First-principles data

When $\mathrm{Fe_{i}}$ in 2H-AlN (q = +1, spin state 2S = 3) is calculated with GGA-PBEsol, the on-site force constant of Fe (softest direction) is 11.4 eV/Å², the on-site force constant of Fe (intermediate direction) is 17.7 eV/Å² and the on-site force constant of Fe (stiffest direction) is 17.7 eV/Å². When Se at the Σ5 (310)[001] symmetric tilt grain boundary in fcc Cu (substituting for Cu 2.1 Å from the boundary plane, one solute atom per 0.81 nm²) is calculated with r²SCAN (remark: this method missed its lab check), the segregation energy from a substitutional site in bulk Cu (negative if bound) is -0.38 eV. When an O atom (bonded to 1 In, 1 Ga and 1 Zn; 3.03 Å from the defect) at interstitial H (charge -1; as a hydroxyl; nearest metals Zn at 2.7 Å, Ga at 2.7 Å, Zn at 2.7 Å, In at 2.8 Å and In at 3.0 Å) in amorphous In-Ga-Zn oxide (In:Ga:Zn = 4:2:3) is calculated with r²SCAN (remark: such values missed their lab check; a learned potential made the glass; metals trap two of the electrons, and in HSE06 such forms are almost never as stable as charge +1; includes a lasting rearrangement of the glass), the quadrupole coupling C_Q of ¹⁷O is 5.27 MHz and the field-gradient asymmetry η is 0.75. When the gas-phase reaction InH2(NEtMe) → InH2(NHMe) + C2H4 is calculated with ωB97M-V//PBE0-D3(BJ) (remark: not checked against measurements), the reaction enthalpy at 298 K is 77.9 kJ/mol, the Gibbs energy of reaction at 298 K and 1 bar is 28 kJ/mol, the Gibbs energy of reaction at 500 K and 1 bar is -6 kJ/mol and the Gibbs energy of reaction at 700 K and 1 bar is -40 kJ/mol.